an O vacancy holding one H in amorphous In-Si-Zn oxide (In:Si:Zn = 3:1:2), mean over sites / DD-PBE0 (remark: a learned potential made the glass; not checked against measurements) / H incorporation energy per atom in the vacancy, referenced to H2 gas, charge 0 when empty and +1 when filled, Fermi level at the CBM (negative is favorable) 0.16 eV / H incorporation energy per atom in the vacancy, referenced to H2 gas, charge +2 when empty and +1 when filled, Fermi level at the CBM (negative is favorable) -0.96 eV